A neutral S interstitial in RbHS in Cmcm (24-atom cell, from the pure elements) was studied in DFT (r2SCAN), where its energy of formation equals 0.46 eV.
Within DFT (r2SCAN), AgZnGa in P3m1 is found to have a mean atomic volume of 16.2 A^3/atom.
The (110) facet of NiB in I4_1/amd (5.2 Å thick) was studied in hybrid DFT (HSE06), where its near-Fermi-level density of states (DOS, window half-width ≈ 0.2 eV) equals 0.218 states/eV per atom.
The (101) facet of Pt5V4Nb in P4/mmm (10.7 Å thick) was studied in DFT (r2SCAN), where its mean nearest-neighbour distance equals 2.561 Å, its distance between the top and bottom atomic planes of the slab equals 10.10 Å and its minimum distance between any two atoms equals 2.335 Å.
Within rev-vdW-DF2, a (110) film of Ba2Pt3 (about 7 Å thick) is found to have a near-Fermi-level density of states (DOS, window half-width ≈ 0.2 eV) of 0.478 states/eV per atom.
MgNa2C2O6 in R-3 was studied in HSEsol, where its computed largest energy gap near the Fermi level equals 6.490 eV and its computed occupied-unoccupied gap equals 6.490 eV.
Within GAM, the (100) facet of CuNiPtTa in I-4m2 (7.5 Å thick) is found to have a computed E_gap of 0.00 eV.
Within vdW-DF3-opt1, the (101) facet of Ga4V2Hf in I4/mmm (12.0 Å thick) is found to have a work function φ of 4.79 eV.